Computed values

At the rev-vdW-DF2 level, interstitial S in the Ir(111) subsurface (1.7 S nm⁻², minimum-energy site for 2.15 Å ≤ depth ≤ 4.3 Å) (remark: this method missed its lab check on pure metals; a host atom moved far off its site) shows a ΔE_abs of S vs. gas-phase H2S − H2 (negative = exothermic) of 4.28 eV and a relative energy vs. surface S of 6.66 eV.
At the r²SCAN+rVV10 on rescaled rev-vdW-DF2 geometries level, interstitial H in the subsurface of Al/Ni-terminated NiAl(110) (1.4 H nm⁻², minimum-energy site for 2.15 Å ≤ depth ≤ 4.3 Å) (remark: the same calculation in rev-vdW-DF2 missed its lab check on pure metals) shows an absorption energy per H atom with respect to H2 gas (negative when exothermic) of 0.77 eV and a relative energy vs. surface H of 1.24 eV.
According to RPBE on rescaled rev-vdW-DF2 geometries, interstitial F in the Al(111) subsurface (2.0 F nm⁻², minimum-energy site for 2.15 Å ≤ depth ≤ 4.3 Å) (remark: the same calculation in rev-vdW-DF2 missed its lab check on pure metals) has a fluorine incorporation energy for μ_F = E(HF) − ½ E(H2) (gas-phase references, negative if exothermic) of 0.70 eV.
At the rev-vdW-DF2 level, subsurface interstitial H under the stepped Mo(321) surface (1.8 H atoms/nm², most stable site 2.15 to 4.3 Å deep) (remark: this method missed its lab check on pure metals) shows an absorption energy per H atom with respect to H2 gas (negative when exothermic) of 0.56 eV and a relative energy vs. surface H of 1.31 eV.